Simulation summary

Si dangling bond (backed by two Si and one O) with added H near the interface of Al-doped HfO2/SiO2 on Si(001), distance from interface 1 0.6 Å, within Si, upper (001) face adjoining SiO2; HSE06 (remark: one site in one model; a lower structure may be missing; this method missed its lab check); energy gained on binding H from an interstitial site 6.5 Å deep in the Si (positive if bound), with EF at the Si valence-band maximum: 1.91 eV; hydrogen binding energy relative to its interstitial position 6.5 Å into the silicon (Fermi energy at the centre of the Si band gap, positive if favourable): 2.77 eV; binding energy with respect to the hydrogen interstitial 6.5 Å deep in the silicon (positive when bound) for a Fermi level at the silicon conduction band edge: 2.64 eV